## TaPt3Se8 in C2/m, at 2 GPa
LDA results
theoretical bandgap: 0.0 eV

## Co2B (dicobalt boride) in Fddd, orthorhombic, no spin
r2SCAN results
theoretical bandgap: 0.0 eV
lab value: Co2B (I4/mcm): band gap 0 eV (a metal, no gap)